Q: What does r²SCAN+rVV10 give for Pca2₁ ZrO₂ with In on 3.12% and Nb on 3.12% of the cation sites (σ = 0, single SQS configuration, Zr₃₀InNbO₆₄) (remark: not checked against measurements)?
A: The computed band-gap energy (counting any defect levels) is 3.57 eV.